Q: What does DFT-r2SCAN give for tetragonal RhAg4 in I4/m, no. 87 (under uniaxial strain of +2.4% in the [001] direction, other dimensions fixed)?
A: The N(E) within ~0.2 eV of EF is 0.425 states/eV per atom, the E_strained − E_unstrained is 4.451 meV/atom and the uniaxial stress (tension positive) is 3.510 GPa.

Task: estimate the r2SCAN+D3(BJ) result for orthorhombic In3AlNSb3 in Amm2, no. 38.
Answer: N(E) within ~0.2 eV of EF 0.204 states/eV per atom

Task: estimate the AM05 result for tetragonal AuPd3 in I4/mmm, no. 139.
Answer: N(E) within ~0.2 eV of EF 1.602 states/eV per atom and average Fermi velocity 2.474 10⁵ m/s

Task: estimate the DFT-r2SCAN result for tetragonal V2Mn3 in I4/mmm, no. 139 (constrained to the V2Ru3 lattice) (remark: doubtful).
Answer: N(E) within ~0.2 eV of EF 0.721 states/eV per atom, spin polarization near the Fermi level -23.18 % and largest local spin magnetic moment μ_spin 3.318 μB

Q: What does DFT-PBEsol give for tetragonal CoNiAg4 in P4/mmm, no. 123?
A: The N(E) within ~0.2 eV of EF is 0.868 states/eV per atom, the spin polarization near the Fermi level is -44.20 %, the isotropic shear modulus μ (Hill approximation) is 46.79 GPa, the polycrystalline Young's modulus (Hill) is 126.6 GPa, the single-crystal elastic constant C11 is 229.0 GPa and the single-crystal elastic constant C12 is 86.20 GPa.

Q: What does DFT-r2SCAN give for BaZn2Si2 in P-3m1?
A: The N(E) within ~0.2 eV of EF is 0.582 states/eV per atom, the free-carrier plasma energy averaged over all directions is 4.500 eV, the Drude ħω_p (ab-plane component) is 4.720 eV, the Drude plasma energy ħω_p along the c axis is 4.023 eV, the bulk resistivity × MFP, directional mean is 14.11 10⁻¹⁶ Ω m² and the in-plane ρλ product is 13.09 10⁻¹⁶ Ω m².

Task: estimate the LDA (VWN) result for tetragonal TiNi5P in P4/mmm, no. 123.
Answer: N(E) within ~0.2 eV of EF 0.523 states/eV per atom

Q: What does DFT-r2SCAN give for hexagonal Y2Pt2Te in P-6m2, no. 187?
A: The N(E) within ~0.2 eV of EF is 1.103 states/eV per atom, the free-carrier plasma energy averaged over all directions is 3.166 eV, the Drude ħω_p (ab-plane component) is 3.387 eV, the Drude plasma energy ħω_p along the c axis is 2.670 eV, the bulk resistivity × MFP, directional mean is 14.32 10⁻¹⁶ Ω m² and the in-plane ρλ product is 11.27 10⁻¹⁶ Ω m².

Task: estimate the HSEsol result for tetragonal NbNi2Si2 in I4/mmm, no. 139 (constrained to the ZrNi2Si2 lattice).
Answer: N(E) within ~0.2 eV of EF 0.324 states/eV per atom

Task: estimate the MGGAC result for cubic Ag3AsSe4 in P-43m, no. 215 ((111)-plane biaxial strain: -0.8%) (remark: doubtful).
Answer: N(E) within ~0.2 eV of EF 0.294 states/eV per atom

Task: estimate the DFT-HSE06 result for AuSbSn in F-43m (remark: doubtful).
Answer: N(E) within ~0.2 eV of EF 0.238 states/eV per atom

Q: What does DFT-HSE06 give for CrB-type NbB?
A: The N(E) within ~0.2 eV of EF is 0.209 states/eV per atom and the average Fermi velocity is 6.695 10⁵ m/s.

Task: estimate the DFT (LDA) result for orthorhombic NbVAg8 in Cmmm, no. 65.
Answer: N(E) within ~0.2 eV of EF 0.613 states/eV per atom

Task: estimate the DFT-PBEsol result for tetragonal YRh2NiB in P4/mmm, no. 123 (-2% uniaxial deformation along [100]).
Answer: N(E) within ~0.2 eV of EF 0.069 states/eV per atom, E_strained − E_unstrained 5.485 meV/atom and uniaxial stress (tension positive) -6.495 GPa

Q: What does DFT-r2SCAN give for orthorhombic Ta2AuGa in Cmm2, no. 35?
A: The N(E) within ~0.2 eV of EF is 0.445 states/eV per atom, the average Fermi velocity is 4.578 10⁵ m/s, the free-carrier plasma energy averaged over all directions is 4.357 eV and the bulk resistivity × MFP, directional mean is 16.07 10⁻¹⁶ Ω m².

Q: What does rSCAN give for orthorhombic CSi7 in Amm2, no. 38?
A: The N(E) within ~0.2 eV of EF is 0.057 states/eV per atom.